Within r2SCAN meta-GGA, Ce4N2S3 [C2/m] is found to have a local magnetic moment on N of -0.04 μ_B.
Ga3IrY4 [Pmm2] was studied in r2SCAN meta-GGA, where its volume equals 23 Å³/atom.
Within r²SCAN+U, monoclinic ferric niobate [P2/c] is found to have an avg. Bader vol. (Fe) of 7.6 Å3, an avg. Bader vol. (Nb) of 9.1 Å3 and an avg. Bader vol. (O) of 12.2 Å3.
CeK3S8U3 [R-3m] was studied in r²SCAN+rVV10, where its DOS(EF) (with SOC) equals 0.33 per eV per atom.
S6Sc3Sn [R-3] was studied in r²SCAN with spin–orbit coupling, where its valence-band spin splitting equals 0.00 meV, its coefficient α of the SOC-induced valence-band spin splitting equals 0.00 eV Å, its spin splitting of the conduction band equals 0.00 meV and its conduction band spin splitting parameter αc equals 0.00 eV Å.
C14H10O4Sn [P-1] was studied in r²SCAN+rVV10, where its principal EFG component Vzz at the Sn site equals -27.3 ×10²¹ V/m² and its EFG asymmetry parameter η at the Sn site equals 0.55.
Within r2SCAN meta-GGA, Zr2MnIn [Pmma] is found to have a volume of 21 Å³/atom.
Within r²SCAN+rVV10, silver monoiodide [F-43m] is found to have an electron effective mass mn* (density of states) of 0.20 m_e, an effective conduction band density of states (300 K) of 2.3e+18 cm⁻³, an energy difference between the first and second conduction bands of 4.35 eV, a hole effective mass of 0.81 m_e, a DOS effective mass m*_DOS (holes) of 2.1 m_e and an effective density of states at the valence band edge at 300 K of 7.8e+19 cm⁻³.
Within r2SCAN meta-GGA, Pt6AlSn [P4/mmm] is found to have a colour parameter L* of 83, an a* of 0.00, a yellowness (b*) of -2 and a CIELAB chroma C* of 2.
BaPdPtSb2 [I4/mmm] was studied in r²SCAN+rVV10, where its enthalpy of formation equals -0.9 eV atom⁻¹.
Ca6Cu3N5 [P4_2mc] was studied in r2SCAN meta-GGA, where its avg. Bader vol. (Ca) equals 13.7 Å3, its avg. Bader vol. (Cu) equals 18.4 Å3 and its avg. Bader vol. (N) equals 18.8 Å3.
holmium hexaboride [Pm-3m] was studied in r2SCAN meta-GGA, where its interband part of Im ε(ω) at a photon energy of 0.5 eV equals 7.1, its interband part of Im ε(ω) at a photon energy of 0.75 eV equals 2.1, its interband part of Im ε(ω) at a photon energy of 1 eV equals 0.86, its interband part of Im ε(ω) at a photon energy of 1.25 eV equals 0.50, its interband part of Im ε(ω) at a photon energy of 1.5 eV equals 0.46 and its interband part of Im ε(ω) at a photon energy of 2 eV equals 0.48.
Br8Cs3In3Pb [R-3m] was studied in HSE06 hybrid DFT, where its theoretical energy band gap equals 3.2 eV.
Ga2Mg2S4Se [P-3m1] was studied in r²SCAN+rVV10, where its nearest-neighbour Ga–S distance equals 2.18 Å, its nearest-neighbour Mg–S distance equals 2.53 Å and its nearest-neighbour Mg–Se distance equals 2.70 Å.
Ni2ScSn2Ti [R3m] was studied in r2SCAN meta-GGA, where its (ρλ)_max (worst transport axis) equals 34.4 ×10⁻¹⁶ Ω m².
Within r2SCAN meta-GGA, Au6HfY2 [C2/m] is found to have a real relative permittivity (n² − k²) at 633 nm of 2.9 and an imaginary part of the dielectric function at 633 nm of 17.
AgNaO6P2 [C2/c] was studied in r²SCAN shifted to the HSE06 gap, where its optical absorption edge at 1 μm⁻¹ (direct transitions only) equals 5.49 eV, its theoretical absorption onset energy minus bandgap equals 0.88 eV, its optical absorption edge at 10 μm⁻¹ (direct transitions only) equals 7.27 eV, its direct contribution to the absorption coefficient at 589 nm equals 0.00 per μm and its ideal solar cell efficiency for a 0.5 μm thick absorber with direct absorption only equals 0.0 %.
Within r2SCAN meta-GGA, Fe2MoSi [P4/mmm] is found to have an enthalpy of formation of -0.1 eV atom⁻¹.
F7K3N2O6Sb2 [C2/m] was studied in HSE06 hybrid DFT, where its theoretical Eg^dir equals 4.96 eV, its theoretical band gap including spin-orbit coupling equals 4.94 eV and its theoretical Eg^dir (with SOC) equals 4.96 eV.
FeIr3 [P4/mmm] was studied in r2SCAN meta-GGA, where its avg. Bader vol. (Fe) equals 9.5 Å3 and its avg. Bader vol. (Ir) equals 15.1 Å3.
Within r2SCAN meta-GGA, NiPdAl [P4/nmm] is found to have a colour parameter L* of 76, an a* of 3, a yellowness (b*) of 2 and a CIELAB chroma C* of 4.
B5Pd2Pt12 [C2/m] was studied in r2SCAN meta-GGA, where its ħω_p equals 3.66 eV, its root mean square (RMS) electron velocity on the Fermi surface equals 3.77 ×10⁵ m/s, its ρ0λ product equals 15.4 ×10⁻¹⁶ Ω m², its min. plasma freq. equals 2.59 eV, its ωp,max equals 4.69 eV and its product of resistivity and electron mean free path along the most favourable axis equals 10.3 ×10⁻¹⁶ Ω m².
Ba2GaPt6Si [R-3m] was studied in r2SCAN meta-GGA, where its real relative permittivity (n² − k²) at 633 nm equals 2.5 and its imaginary part of the dielectric function at 633 nm equals 18.
Bi2NiO6Pt [R3] was studied in r²SCAN+U, where its nearest-neighbour Pt–O distance equals 2.01 Å, its nearest-neighbour Ni–O distance equals 2.04 Å and its nearest-neighbour Bi–O distance equals 2.33 Å.
Ga4PtRh3 [I4/mmm] was studied in r2SCAN meta-GGA, where its interband part of Im ε(ω) at a photon energy of 0.5 eV equals 30, its interband part of Im ε(ω) at a photon energy of 0.75 eV equals 20, its interband part of Im ε(ω) at a photon energy of 1 eV equals 18, its interband part of Im ε(ω) at a photon energy of 1.25 eV equals 18, its interband part of Im ε(ω) at a photon energy of 1.5 eV equals 14 and its interband part of Im ε(ω) at a photon energy of 2 eV equals 13.
Within r2SCAN meta-GGA, Tb2Ni2Al [Immm] is found to have an absolute value of the nuclear quadrupole coupling constant of aluminum of 6.67 MHz and an Al NQR frequency ν_NQR (highest line) of 1.88 MHz.
Mo2N6Sr3 [Imm2] was studied in r2SCAN meta-GGA, where its elastic constant C11 equals 193 GPa, its elastic constant C12 equals 59.6 GPa, its elastic constant C13 equals 75.7 GPa, its elastic constant C22 equals 186 GPa, its elastic constant C23 equals 68.4 GPa and its elastic constant C33 equals 50.2 GPa.
Hf3Co2Ir [P4/mmm] was studied in r2SCAN meta-GGA, where its optical reflectivity R at 450 nm equals 46 %, its optical reflectivity R at 550 nm equals 42 %, its optical reflectivity R at 633 nm equals 42 % and its optical reflectivity R at 650 nm equals 42 %.
Within r²SCAN shifted to the HSE06 gap, Li3NpO4 [I4/mmm] is found to have an optical absorption edge at 1 μm⁻¹ (direct transitions only) of 3.60 eV, a theoretical absorption onset energy minus bandgap of 0.54 eV, an optical absorption edge at 10 μm⁻¹ (direct transitions only) of 5.24 eV, a direct contribution to the absorption coefficient at 589 nm of 0.00 per μm and an ideal solar cell efficiency for a 0.5 μm thick absorber with direct absorption only of 0.8 %.
Cu6SnZn6 [Immm] was studied in r2SCAN meta-GGA, where its colour parameter L* equals 90, its a* equals 1, its yellowness (b*) equals 3 and its CIELAB chroma C* equals 3.
Within r²SCAN+rVV10, AcClO2Pb [I4mm] is found to have an electron effective mass mn* (density of states) of 0.73 m_e, an effective conduction band density of states (300 K) of 1.6e+19 cm⁻³, an energy difference between the first and second conduction bands of 1.75 eV, a hole effective mass of 1.6 m_e, a DOS effective mass m*_DOS (holes) of 4.1 m_e and an effective density of states at the valence band edge at 300 K of 2.1e+20 cm⁻³.
Within r2SCAN meta-GGA, Mg2Rh3Sb2 [R3m] is found to have a bulk modulus B of 133 GPa.